Simulation summary

Task: estimate the TASK result for BeHgS₂ (1 1 0) (I-42d) (3.8 Å thick film).
Answer: E_vac − E_VBM 6.71 eV

Q: What does MACE-MPA-0 (machine-learned potential) give for a neutral O interstitial in CuAl5 (P-3m1) (24-atom cell, Cu-rich)?
A: The defect formation enthalpy ΔHf is -3.92 eV.